TiGe2(010)/Ge(001) contact with P dopant atoms on interfacial Ge sites, 1.24 × 10¹⁴ atoms per square centimeter; HSE06 hybrid DFT (remark: the contact is strongly strained; the reference site may not be converged; an idealized interface; the same calculation in r2SCAN failed its lab check); ΔE_seg (bulk Ge → interface): -1.51 eV; interfacial segregation energy relative to bulk TiGe2: -0.45 eV; E(impurity in TiGe2) − E(impurity in Ge): -1.06 eV
I41/a SrMoO4(001) on F-43m SiGe(110); r2SCAN+rVV10 with HSE06 band edges; valence-band edge of SrMoO4 above that of SiGe: -4.13 eV; conduction-band edge of SrMoO4 above that of SiGe: 0.04 eV
Be (0001) on top of matlockite-structured LaOBr (001); r2SCAN+rVV10 (remark: this method failed a lab check: a work of adhesion's change between two substrates); interface separation energy: 0.22 J m⁻²; effective work of adhesion min(W_sep, 2γ_metal): 0.22 J m⁻²; equilibrium wetting angle θeq: 153 degrees
I-42d ZnSnAs2(101) on I-42d CdSnP2(101), fit 3; r2SCAN+rVV10 with dielectric-dependent hybrid r2SCAN band edges (remark: not checked against measurements); valence-band edge of ZnSnAs2 above that of CdSnP2: 0.45 eV; conduction-band edge of ZnSnAs2 above that of CdSnP2: -0.21 eV
As substituting for Si at the Si(001)/SiO2 interface (abrupt model), 0.84 × 10¹⁴ atoms per square centimeter; r2SCAN meta-GGA (remark: includes band bending; an idealized interface; this method failed its lab check); electron potential energy step due to the dopant, SiO2 side minus Si side: -0.51 eV
TiAl (101) on top of Pt-terminated delafossite-structured PtCoO2 (0001); r2SCAN+rVV10 (remark: this method failed its lab check); interface separation energy: 6.79 J m⁻²; effective work of adhesion min(W_sep, 2γ_metal): 4.09 J m⁻²; equilibrium wetting angle θeq: 0 degrees
F-43m YNiSb(100) on P63mc BeO(11-20); r2SCAN+rVV10; work of separation per unit area: 0.62 J m⁻²; shortest film–substrate distance: 2.00 angstrom; dipole-induced potential shift at the interface: 0.60 eV
cubic PrN (100) grown on cubic GeTe (100); r2SCAN+rVV10; work of separation per unit area: 0.92 J m⁻²; shortest film–substrate distance: 1.86 angstrom; dipole-induced potential shift at the interface: -1.43 eV
Hf0.9Ti0.1O2 on a ML WSe2 substrate; dielectric-dependent PBE0 (remark: a learned potential made the glass; this method failed its lab check); theoretical gate dielectric bandgap: 5.825 eV
anti-ThCr2Si2-type La2BiO2 (103)/tetragonal MgF2 (100) interface; r2SCAN+rVV10 with HSE06 band edges (remark: this method failed a lab check: a barrier's change between two metals on one substrate); n-type Schottky barrier height: 2.68 eV; p-type Schottky barrier height: 6.95 eV
HfO2 covered by RuW; r2SCAN meta-GGA (remark: a learned potential made the glass); Φm,vac (separated metal slab): 4.330 eV; rigid work of separation: 2.352 J m⁻²
cubic LaPd3 (110)/tetragonal Ca2ZnN2 (001) interface; r2SCAN+rVV10 with HSE06 band edges (remark: this method failed a lab check: a barrier's change between two metals on one substrate); n-type Schottky barrier height: 0.48 eV; p-type Schottky barrier height: 1.12 eV